At the DFT (r2SCAN) level, Hf2NbTl (P4/mmm) shows a ΔE_f of -0.05 eV per atom.
At the DFT (r2SCAN) level, praseodymium monosilicide (PrSi) (#62) shows a ΔE_f of -0.81 eV per atom.
According to DFT (r2SCAN), CuTe8S7O32 (#1) has a ΔE_f of -1.03 eV per atom.
At the DFT (r2SCAN) level, Pd3HgPbSe2 (#166) shows a ΔE_f of -0.39 eV per atom.
According to DFT (r2SCAN), LaCu2Sb2 (#63) has a ΔE_f of -0.61 eV per atom.
According to DFT (r2SCAN), Rh3B (#63) has a ΔE_f of -0.21 eV per atom.
At the DFT (r2SCAN) level, γ-Ag5Cd8 shows a ΔE_f of -0.06 eV per atom. Experimentally, it has a formation enthalpy of -76.1 kJ/mol (298 K).
At the DFT (r2SCAN) level, Fe3CoB4 (Pm) shows a ΔE_f of -0.24 eV per atom.
According to r²SCAN+rVV10, delafossite silver aluminate (#166) has a ΔE_f of -2.22 eV per atom.
At the DFT (r2SCAN) level, Cs2PbTe2 (#14) shows a ΔE_f of -0.97 eV per atom.
At the DFT (r2SCAN) level, LaZnGa3 (I-4m2) shows a ΔE_f of -0.59 eV per atom.
At the DFT (r2SCAN) level, Ti3PdZn2 (#47) shows a ΔE_f of -0.35 eV per atom.
At the r²SCAN+rVV10 level, Ba4BiS2 (#63) shows a ΔE_f of -1.79 eV per atom.
At the DFT (r2SCAN) level, Ba2PN3 (#64) shows a ΔE_f of -1.07 eV per atom.
At the BEEF-vdW level, C15 GdNi2 shows a ΔE_f of -0.42 eV per atom.
According to r²SCAN+rVV10, Zn2AsN3 (#36) has a ΔE_f of -0.15 eV per atom.